With r2SCAN, we obtain for neutral antisite Ni on the Ta sublattice (site 2 of 2) in Ta3NiS6 (P6_322, #182) (simulation box of 40 atoms) a mean radial displacement of the defect's first coordination shell (positive outward) of 0.007 angstrom and a max. displacement of host atoms of 0.070 angstrom.
With r2SCAN, we obtain for a neutral Si-on-In antisite in Ca3CuIn3Si2 (P31m) (27-atom cell) a mean radial displacement of the defect's first coordination shell (positive outward) of -0.058 angstrom and a max. displacement of host atoms of 0.162 angstrom.
With r2SCAN, we obtain for a neutral vacancy on the Sc sublattice (14-fold site) in Sc4ZrO (P-1, #2) (simulation box of 36 atoms) a mean radial displacement of the defect's first coordination shell (positive outward) of 0.154 angstrom and a max. displacement of host atoms of 0.164 angstrom.
Calculations on a neutral vacancy on the Cr sublattice (next to 4 Cr and 4 V) in VCr5 (Cmmm, #65) (simulation box of 24 atoms) with r2SCAN yield a mean radial displacement of the defect's first coordination shell (positive outward) of -0.039 angstrom and a max. displacement of host atoms of 0.062 angstrom.
Calculations on a neutral vacancy on the Te sublattice (site 1 of 8) in MgCd5Hg2Te8 (Pm, #6) (simulation box of 32 atoms) with r2SCAN yield a mean radial displacement of the defect's first coordination shell (positive outward) of 0.218 angstrom and a max. displacement of host atoms of 0.493 angstrom.
Calculations on a neutral vacancy on the S sublattice (site 4 of 7) in Mo4S7Te (P3m1, #156) (simulation box of 36 atoms) with r2SCAN+D3(BJ) yield a mean radial displacement of the defect's first coordination shell (positive outward) of -0.004 angstrom and a max. displacement of host atoms of 0.098 angstrom.
Calculations on a neutral vacancy on the O sublattice (next to 2 Mg and 4 Zn) in Mg3Cd3Zn2O8 (Amm2, #38) (simulation box of 32 atoms) with PBEsol yield a mean radial displacement of the defect's first coordination shell (positive outward) of -0.010 angstrom and a max. displacement of host atoms of 0.486 angstrom.
With r2SCAN, we obtain for neutral antisite Ca on the Pt sublattice (next to 2 Ca and 5 La) in CaLa3Pt2 (Pmc2_1, #26) (simulation box of 24 atoms) a mean radial displacement of the defect's first coordination shell (positive outward) of 0.238 angstrom and a max. displacement of host atoms of 0.758 angstrom.